First-principles data

amorphous Ge40Te45Se15 by r2SCAN with HSE06's shift (remark: a learned potential made the glass) -> index of refraction (n) for 1550 nm light 4.160
amorphous S59Ge21As20 by r2SCAN with HSE06's shift (remark: a learned potential made the glass) -> index of refraction (n) for 1550 nm light 2.312
amorphous Se75Ge14Te11 by r2SCAN with HSE06's shift (remark: a learned potential made the glass) -> index of refraction (n) for 1550 nm light 2.744
amorphous Se69Sb24Ge7 by r2SCAN with HSE06's shift (remark: a learned potential made the glass) -> index of refraction (n) for 1550 nm light 3.132